First-principles data

| crystal | system | method | remark | thermodynamic energy threshold E<sub>thr</sub> at 0 K [eV] |
|---|---|---|---|---|
| gas-phase dissociative ionization e⁻ + ZnEt(iBu) → Zn(iBu) + C2H5⁺ + 2 e⁻ | - | B2GP-PLYP-D3(BJ)//ωB97X-D3(BJ) | not checked against measurements | 10.86 |
| the gas-phase dissociative ionization e⁻ + Rh(C2H4)(CO) → Rh(CO)⁺ + C2H4 + 2 e⁻ | - | PBE0-D3(BJ)//ωB97X-D3(BJ) | not checked against measurements | 9.26 |
| the gas-phase dissociative ionization e⁻ + SiMe2(OH) → SiMe2 + OH⁺ + 2 e⁻ | - | PBE0-D3(BJ)//ωB97X-D3(BJ) | not checked against measurements | 17.32 |
| gas-phase dissociative ionization e⁻ + Pt(MeCp)Me2 → PtMe2⁺ + MeCp + 2 e⁻ | - | B2GP-PLYP-D3(BJ)//ωB97X-D3(BJ) | not checked against measurements | 10.83 |
| the gas-phase dissociative electron attachment e⁻ + In(SH) → In⁻ + SH | - | r2SCAN-D4//ωB97X-D3(BJ) | not checked against measurements; an atom's spin-orbit lowering may be too small | 2.75 |
| gas-phase ion-pair formation e⁻ + AlMe(SH) → AlMe⁺ + SH⁻ + e⁻ | - | CCSD(T)//ωB97X-D3(BJ) | not checked against measurements | 8.12 |
| the gas-phase dissociative electron attachment e⁻ + SiMe(CF3) → Si(CF3)⁻ + CH3 | - | CCSD(T)//ωB97X-D3(BJ) | not checked against measurements | 1.37 |
| gas-phase dissociative electron attachment e⁻ + Ni(dmap)2 → Ni(dmap) + dmap⁻ | dmap: 1-dimethylamino-2-propoxo | ωB97M-V//ωB97X-D3(BJ) | not checked against measurements | 2.71 |
| the gas-phase dissociative electron attachment e⁻ + Mg(CF3)Cl → Mg(CF3) + Cl⁻ | - | PBE0-D3(BJ)//ωB97X-D3(BJ) | not checked against measurements | 1.08 |
| electron-induced loss of a singly charged chlorine cation from gas-phase ZrCl<sub>3</sub>(NSi<sub>2</sub>H<sub>6</sub>) leaving neutral ZrCl<sub>2</sub>(NSi<sub>2</sub>H<sub>6</sub>) and 2 free electrons | - | ωB97M-V//ωB97X-D3(BJ) | not checked against measurements | 17.96 |
| gas-phase dissociative electron attachment e⁻ + AlH2(NHMe) → AlH2 + NHMe⁻ | - | ωB97M-V//ωB97X-D3(BJ) | not checked against measurements | 4.00 |
| the gas-phase dissociative ionization e⁻ + Rh(MeCp)(C4H6) → Rh(C4H6) + MeCp⁺ + 2 e⁻ | ligand: butadiene | B2GP-PLYP-D3(BJ)//ωB97X-D3(BJ) | not checked against measurements; a ground state's spin is unsure | 12.69 |
| gas-phase dissociative electron attachment e⁻ + SiMe2(nPr) → SiMe(nPr) + CH3⁻ | - | PBE0-D3(BJ)//ωB97X-D3(BJ) | not checked against measurements | 2.88 |
| gas-phase dissociative ionization e⁻ + ZnMe2(py) → ZnMe(py) + CH3⁺ + 2 e⁻ | py: pyridine | PBE0-D3(BJ)//ωB97X-D3(BJ) | not checked against measurements | 12.82 |
| the gas-phase dissociative ionization e⁻ + ReO2 → ReO + O⁺ + 2 e⁻ | - | B2GP-PLYP-D3(BJ)//ωB97X-D3(BJ) | not checked against measurements; a ground state's spin is unsure; lacks the spin-orbit correction | 20.63 |
| dissociative electron attachment to gas-phase RuOF<sub>3</sub> yielding F⁻ and RuOF<sub>2</sub> | - | ωB97M-V//ωB97X-D3(BJ) | not checked against measurements | -0.41 |
| electron-induced dipolar dissociation of gaseous TiF<sub>2</sub>(NH<sub>2</sub>) into F⁻ and TiF(NH<sub>2</sub>)⁺ | - | r2SCAN-D4//ωB97X-D3(BJ) | not checked against measurements | 10.32 |
| gas-phase dissociative ionization e⁻ + SiMe3(OMe) → SiMe3⁺ + OCH3 + 2 e⁻ | - | B2GP-PLYP-D3(BJ)//ωB97X-D3(BJ) | not checked against measurements | 11.19 |
| gas-phase dissociative ionization e⁻ + HfCl3(SMe) → HfCl3 + SMe⁺ + 2 e⁻ | - | CCSD(T)//ωB97X-D3(BJ) | not checked against measurements | 13.09 |
| gas-phase DI channel e⁻ + SiCl<sub>2</sub> → 2e⁻ + SiCl⁺ + Cl | - | r2SCAN-D4//ωB97X-D3(BJ) | not checked against measurements | 11.92 |
| gas-phase DEA reaction Si<sub>2</sub>H<sub>6</sub> + e⁻ → Si<sub>2</sub>H<sub>5</sub>⁻ + H | - | r2SCAN-D4//ωB97X-D3(BJ) | not checked against measurements | 1.87 |
| gas-phase dissociative electron attachment e⁻ + nPrOH → nPr + OH⁻ | parent molecule: 1-propanol | CCSD(T)//ωB97X-D3(BJ) | not checked against measurements | 2.19 |
| gas-phase DEA reaction SiH<sub>2</sub>ClBr + e⁻ → SiHClBr⁻ + H | - | CCSD(T)//ωB97X-D3(BJ) | not checked against measurements | 1.40 |
| dissociative electron attachment to gas-phase SiH<sub>2</sub>(PH<sub>3</sub>) yielding H⁻ and SiH(PH<sub>3</sub>) | - | PBE0-D3(BJ)//ωB97X-D3(BJ) | not checked against measurements | 2.47 |